First-principles data

| formula | system | method | remark | result |
|---|---|---|---|---|
| *NbI$_2$ → *NbI + *I on NbSi$_2$(10$\bar{1}$2) (Si-terminated) | - | rev-vdW-DF2 | this method puts whole depositions too far uphill; the surface itself rearranges | reaction energy (each species adsorbed separately) 0.16 eV |
| reaction cyclo[C(CHCH$_3$)CCHCHCH]* → cyclo[C(CHCH$_3$)CCCHCH]* + H* on Si-terminated NiSi$_2$(111) | - | rev-vdW-DF2 | not checked against measurements | reaction energy (each species adsorbed separately) 0.39 eV |
| N–O bond scission in NO* to give N* and O* on Si-terminated hexagonal MoSi$_2$(10$\bar{1}$1) | - | rev-vdW-DF2 | not checked against measurements | reaction energy (each species adsorbed separately) -2.39 eV |
| H-passivated Si(001)-(2×1) with one Ge atom immediately below the reaction site | reaction SiH2(g) + H* → SiH3* (insertion in a surface bond) at a surface Si atom, 2.36 nm² cell | rev-vdW-DF2//r2SCAN+rVV10 | not checked against measurements; a structure isn't fully relaxed | reaction energy (from the separated reactants to the product) -2.75 eV |
| the reaction Al(CH3)ClF* → Al(CH3)Cl* + F* on Al/Rh-terminated RhAl(110) | - | r2SCAN+rVV10//rev-vdW-DF2 | this method puts whole depositions too far uphill | reaction energy (each species adsorbed separately) 0.79 eV |
| surface reaction SiH$_3$N(C(CH$_3$)(NCH(CH$_3$)$_2$))(CH(CH$_3$)$_2$)(ads) → iPr-amd(ads) + SiH$_3$(ads) on the Co/Si termination of CoSi(100) | iPr-amd: N,N'-diisopropylacetamidinate | r2SCAN+rVV10//rev-vdW-DF2 | not checked against measurements; the slab's lower magnetic state isn't used | reaction energy (each species adsorbed separately) -0.60 eV |
| (CH$_3$)$_3$CNH$_2$* + O* -> CH$_3$C(CH$_2$)(CH$_3$)NH$_2$* + OH* on W (110) | - | r2SCAN+rVV10//rev-vdW-DF2 | not checked against measurements | reaction energy (each species adsorbed separately) 0.57 eV |
| reaction Ti(N(CH3)2)2* → Ti(N(CH3)2)* + N(CH3)2* on N/Ti-terminated TiN(100) | - | optB88-vdW//rev-vdW-DF2 | this method puts whole depositions too far uphill | reaction energy (each species adsorbed separately) 1.69 eV |
| C–C bond cleavage in star-shaped C4* to give CCC* + C* on the Rh(211) surface | star-C4: three bare carbon atoms around a fourth | rev-vdW-DF2 | not checked against measurements | reaction energy (each species adsorbed separately) -1.23 eV |
| the reaction CH2C(O)CHC(CH)O* + O* → CH2C(O)CHC(C)O* + OH* on Co(0001) | - | rev-vdW-DF2 | not checked against measurements | reaction energy (each species adsorbed separately) 0.38 eV |
| bare Ru(0001) surface | reaction C5H5* → C5H4* + H* (ligand's decomposition on a metal; following CpH → C5H5* + H), 1.01 nm² cell | r2SCAN+rVV10 | not checked against measurements | reaction energy 0.32 eV |
| COOH* → CO$_2$* + H* on Cu(111) | - | rev-vdW-DF2 | not checked against measurements | reaction energy (each species adsorbed separately) -0.50 eV |